Computed values

With r²SCAN, we obtain for the 193Ir Mössbauer spectrum of Na₃Ir(NO₂)₆ (sodium hexanitroiridate(III)) (space group R3̄m) an isomer shift against Ir metal (Ir) of -0.83 mm/s.
With r²SCAN, we obtain for the 193Ir Mössbauer spectrum of FeCo7Ir2 (space group P-1) an isomer shift against Ir metal (Ir) of 0.92 mm/s.
Calculations on the 193Ir Mössbauer spectrum of BaIrAl2 (space group Cmcm) with r²SCAN yield an isomer shift against Ir metal (Ir) of 1.19 mm/s.
Calculations on the 193Ir Mössbauer spectrum of Y₃MgIr₂PtZn₂ (space group Amm2) with r²SCAN yield an isomer shift against Ir metal (Ir) of 2.10 mm/s.
With r²SCAN, we obtain for the 193Ir Mössbauer spectrum of Hf₆Fe₅Ir (space group Cmmm) an isomer shift against Ir metal (Ir) of 2.04 mm/s.
With r²SCAN, we obtain for the 193Ir Mössbauer spectrum of NaNiIrO4 (space group Imma) an isomer shift against Ir metal (Ir) of 0.09 mm/s.
Calculations on the 193Ir Mössbauer spectrum of SrPdIrO₆ (space group P3̄1c) with r²SCAN yield an isomer shift against Ir metal (Ir) of 0.87 mm/s.
With r²SCAN, we obtain for the 193Ir Mössbauer spectrum of NbFeRuIr (space group Pmmm) an isomer shift against Ir metal (Ir) of 1.20 mm/s.
With r²SCAN+rVV10, we obtain for the 193Ir Mössbauer spectrum of La₆IrPt₂Br₃ (space group C2/m) an isomer shift against Ir metal (Ir) of 3.85 mm/s.
With r²SCAN, we obtain for the 193Ir Mössbauer spectrum of Mg6IrGa2 (space group P-62m) an isomer shift against Ir metal (Ir) of 0.12 mm/s.
Calculations on the 193Ir Mössbauer spectrum of Hf₄IrCu (space group Cmmm) with r²SCAN yield an isomer shift against Ir metal (Ir) of 2.10 mm/s.
Calculations on the 193Ir Mössbauer spectrum of BaIr₂GeAs (space group I4mm) with r²SCAN yield an isomer shift against Ir metal (Ir) of -0.72 mm/s.